crystal & system & theory & result \\
\hline
transition state of the gas-phase oxygen transfer NbCp(CO)3 + N2O → NbOCp(CO)3 + N2 & S = 0 pathway & ωB97X-D3(BJ) & interatomic distance R(N-O) of the cleaving bond 1.67 Å; Mayer bond order (MBO) of the N–O bond being broken 0.61; bond-forming Nb···O distance 2.00 Å; Mayer bond order of the forming Nb-O bond 1.08 \\
transition state of the gas-phase oxygen transfer TaHCp2 + N2O → TaH(O)Cp2 + N2 & S = 0 pathway & ωB97X-D3(BJ) & interatomic distance R(N-O) of the cleaving bond 1.21 Å; Mayer bond order (MBO) of the N–O bond being broken 1.32; bond-forming Ta···O distance 2.35 Å; Mayer bond order of the forming Ta-O bond 0.24 \\